* KYbP2O7 in No. 14: r²SCAN effective density of valence states at 300 K 3.5e+20 per cm³, distance to the next valence band of its spin 0.00 eV, distance to the valence top of the other spin 0.45 eV
* SrAgNiF6 in No. 14: r2SCAN+U effective density of valence states at 300 K 8.8e+19 per cm³, distance to the next valence band of its spin 0.16 eV, distance to the valence top of the other spin 0.48 eV
* FeVF6 in No. 148: r2SCAN+U effective density of valence states at 300 K 1.5e+21 per cm³, distance to the next valence band of its spin 0.00 eV, distance to the valence top of the other spin 2.65 eV
* K3UI2Cl6 in No. 12: r2SCAN+U effective density of valence states at 300 K 3.6e+20 per cm³, distance to the next valence band of its spin 0.05 eV, distance to the valence top of the other spin 0.00 eV
* V(SO4)2 in No. 1: r2SCAN+U effective density of valence states at 300 K 5.7e+20 per cm³, distance to the next valence band of its spin 0.05 eV, distance to the valence top of the other spin 0.55 eV
* Na3AmCl6 in No. 146: r2SCAN+rVV10 effective density of valence states at 300 K 1.4e+21 per cm³, distance to the next valence band of its spin 0.00 eV, distance to the valence top of the other spin 1.64 eV
* Li4MnTaO6 in C2: r2SCAN+U effective density of valence states at 300 K 6.7e+19 per cm³, distance to the next valence band of its spin 1.54 eV, distance to the valence top of the other spin 1.82 eV
* Fe2OF3 in No. 38: r2SCAN+U effective density of valence states at 300 K 1.4e+21 per cm³, distance to the next valence band of its spin 2.46 eV, distance to the valence top of the other spin 1.43 eV
* Na2Li2NiF6 in P-31m: r2SCAN+U effective density of valence states at 300 K 4e+21 per cm³, distance to the next valence band of its spin 0.00 eV, distance to the valence top of the other spin 0.13 eV
* Ag2HfF7 in No. 15: r²SCAN effective density of valence states at 300 K 2e+20 per cm³, distance to the next valence band of its spin 0.00 eV, distance to the valence top of the other spin 0.16 eV
* Ni3PdO6 in No. 146: r2SCAN+U effective density of valence states at 300 K 1.2e+20 per cm³, distance to the next valence band of its spin 0.26 eV, distance to the valence top of the other spin 0.76 eV
* Cs2CaPu3O12 in P-1: r²SCAN effective density of valence states at 300 K 4.4e+20 per cm³, distance to the next valence band of its spin 0.60 eV, distance to the valence top of the other spin 0.74 eV
* AgPdF6 in No. 2: r²SCAN effective density of valence states at 300 K 3.7e+20 per cm³, distance to the next valence band of its spin 0.02 eV, distance to the valence top of the other spin 0.16 eV
* Ba2CoNpO6 in No. 225: r2SCAN+U effective density of valence states at 300 K 9.2e+20 per cm³, distance to the next valence band of its spin 0.00 eV, distance to the valence top of the other spin 0.04 eV
* In3CrO6 in R-3: r2SCAN+U effective density of valence states at 300 K 1.5e+21 per cm³, distance to the next valence band of its spin 0.00 eV, distance to the valence top of the other spin 0.01 eV
* LiScVCl6 in No. 163: r2SCAN+U effective density of valence states at 300 K 1.7e+21 per cm³, distance to the next valence band of its spin 0.00 eV, distance to the valence top of the other spin 2.03 eV